Task: estimate the r²SCAN+rVV10 result for the reaction Hf(MeCp)2Me(OMe) → C14H19HfO* + H* (by C-H scission, with the H going to the surface's N; Hf(MeCp)2Me(OMe) = methoxo(methyl)bis(methylcyclopentadienyl)hafnium) on clean TiN(100) (1.16 nm² cell).
Answer: interatomic distance across the newly formed H–N bond in the relaxed product 1.04 Å